Computed values

orthorhombic InCu<sub>2</sub>Bi (Pmmn) by DFT-r2SCAN → elastic Debye temperature 218.4 K
ferroelectric LiTaO<sub>3</sub> (R3c), under biaxial strain of +0.8% in the (10-10) plane by DFT-PBEsol (remark: without LO-TO splitting) → top optical phonon 897 cm-1
tetragonal Ta<sub>3</sub>Fe (P4/mmm) by DFT-PBEsol → net moment 0.1 μB/atom
Ga2NSb (Pmc21), -2.4% uniaxial strain along [100] by DFT (LDA) → density of states within about 0.2 eV of the Fermi level 0.232 states/eV per atom
MgHgSi2P4 (I-4) by GLLB-SC → mean electron mass 0.27 m_e
monoclinic Ti<sub>2</sub>CrMn<sub>2</sub>Fe (C2/m) by vdW-DF-cx (remark: doubtful) → calculated band gap 0.0 eV
rhombohedral CdMg<sub>4</sub>S<sub>2</sub>Se<sub>3</sub> (R3m) by r2SCAN+D3(BJ)-ATM → hole mass (harmonic mean over directions) 0.647 m_e
YGaF6 (Fm-3m), +1% biaxial strain in the (001) plane by DFT-PBEsol (remark: without LO-TO splitting) → top optical phonon 620 cm-1
Pb2CdSnTe4 (P4mm), -0.8% biaxial strain in the (110) plane by DFT-HSE06 → density of states within about 0.2 eV of the Fermi level 0.045 states/eV per atom, energy relative to the unstrained cell 1.561 meV/atom, mean in-plane stress, positive in tension -0.971 GPa
wolframite-type ScTaO<sub>4</sub>, biaxially strained by +1.5% in the (010) plane, cell otherwise fixed by DFT-HSE06 → lowest optical phonon at the zone centre (negative if imaginary) 112.0 cm⁻¹
cubic ZnIr<sub>2</sub>Ga (Fm-3m), cell parameters taken from ZnCo<sub>2</sub>Ga by DFT-r2SCAN → mean distance to the nearest neighbour 2.456 Å, mean distance from the Ir site to its 8 nearest neighbours 2.456 Å
orthorhombic InBNP (Pmc2<sub>1</sub>) by DFT-r2SCAN → density of states within about 0.2 eV of the Fermi level 0.066 states/eV per atom
PtTe (R-3m), -0.8% biaxial strain in the (0001) plane by optB88-vdW → density of states within about 0.2 eV of the Fermi level 0.523 states/eV per atom, mean Fermi velocity 7.003 10⁵ m/s, energy relative to the unstrained cell 1.174 meV/atom, mean in-plane stress, positive in tension -1.088 GPa
orthorhombic Ta<sub>5</sub>W<sub>3</sub> (Cmmm) by AM05 → density of states within about 0.2 eV of the Fermi level 0.880 states/eV per atom
tetragonal CuPt<sub>4</sub> (I4/m), under biaxial strain of -1.6% in the (001) plane by DFT-HSE06 → calculated band gap 0.0 eV
tetragonal MgBeSe<sub>2</sub> (P-4m2) by DFT-r2SCAN → highest zone-centre vibration of the computed cell 507.5 cm⁻¹
monoclinic GaAlB<sub>2</sub>P<sub>4</sub> (Pm), under biaxial strain of -0.8% in the (100) plane by MACE-MPA-0 (machine-learned potential) → lowest optical phonon at the zone centre (negative if imaginary) 65.03 cm⁻¹
orthorhombic GaAl<sub>3</sub>P<sub>3</sub>N (Amm2) by BEEF-vdW (remark: without LO-TO splitting) → top optical phonon 587 cm-1
PtAu5 (Cmmm), -3.6% biaxial strain in the (100) plane, other dimensions held by DFT-r2SCAN (remark: without LO-TO splitting) → top optical phonon 187 cm-1
Pd3Al (P63/mmc) by AM05 → density of states within about 0.2 eV of the Fermi level 0.769 states/eV per atom
tetragonal LiIn<sub>2</sub>SbTe<sub>2</sub> (I-4m2) by DFT-r2SCAN → mean electron mass 0.10 m_e
trigonal RbAgSnCl<sub>6</sub> (P312), cell parameters taken from CsAgSnCl<sub>6</sub> by DFT-PBEsol (remark: without LO-TO splitting) → top optical phonon 284 cm-1
monoclinic InSBr (C2/m) by rVV10 → energy of formation -0.8 eV/atom
tetragonal LiCuGa<sub>2</sub>Se<sub>4</sub> (I-42m), uniaxial [100] strain of +1% by DFT-PBEsol → lowest optical phonon at the zone centre (negative if imaginary) 66.24 cm⁻¹